Calculated properties

According to GGA-PBE, CoCuAs2P2 (P1) (4 + 4 superlattice) has an average distance d_avg from P to the 4 nearest atoms of 2.297 Å.
According to GGA-PBEsol, monoclinic In₂GaAlAs₂P₂ (Cm, No. 8) (4:4 superlattice) has an average distance d_avg from P to the 4 nearest atoms of 2.470 Å and an average distance d_avg from As to the 4 nearest atoms of 2.533 Å.
At the r²SCAN level, orthorhombic InAl₃As₂P₂ (Pmm2, No. 25) (2:2 superlattice) shows an average distance d_avg from P to the 4 nearest atoms of 2.431 Å.
At the GGA-PBEsol level, monoclinic Ga₄N₂AsP (Pm, No. 6) (1:1 superlattice) shows an average distance d_avg from P to the 4 nearest atoms of 2.314 Å and an average distance d_avg from As to the 4 nearest atoms of 2.375 Å.